First-principles data

| formula | space group | method | remark | result |
|---|---|---|---|---|
| beta-hafnium nitride bromide | - | r²SCAN+rVV10 | without LO-TO splitting | highest Γ-point phonon frequency 621 1/cm |
| BeGeS3 | R3m, #160 | LDA | - | calculated VBM–CBM gap 0.36 eV |